monoclinic LiNaSi4N6 in #8 / PBE0 (remark: doubtful: it includes the strain energy of another functional's geometry) / NaSi2N3–LiSi2N3 mixing energy (Cmc21 endmembers as reference): 13.12 meV per atom